Computed values

MgZn<sub>3</sub>O<sub>4</sub> (space group P3m1, no. 156), +2% biaxial strain in the (0001) plane by r2SCAN meta-GGA → atomic volume 12 Å³/atom
Cu<sub>2</sub>TeSe (space group P-6m2, no. 187), at 6 GPa by revPBE+D3(BJ) → calculated band gap 0.0 eV
InAlSb<sub>2</sub> (space group P3m1, no. 156) by DFT-LDA → harmonic mean of the directional hole effective masses 0.093 mₑ, polycrystalline shear modulus in the Voigt-Reuss-Hill approximation 26.37 GPa, Young's modulus E in the Hill approximation 67.50 GPa, elastic constant C<sub>11</sub> 89.44 GPa, elastic constant C<sub>12</sub> 35.29 GPa
Al<sub>4</sub>Se<sub>3</sub>S (space group P3m1, no. 156) by r²SCAN+D3(BJ) → wavenumber of the lowest-lying optical phonon at the Brillouin zone centre (negative if imaginary) 21.94 cm⁻¹